Simulation summary

formula, space group, theory, single-crystal elastic constant C44 [GPa], Voigt-Reuss-Hill Poisson ratio ν_VRH, isotropic aggregate V_P [km/s], polycrystalline transverse sound velocity [km/s], Debye temperature Θ_D from the average sound velocity [K]
Li1 Ni1 Sn2, P-3m1, MACE-MPA-0 (machine-learned potential), 26.10, 0.265, 3.259, 1.843, 223.1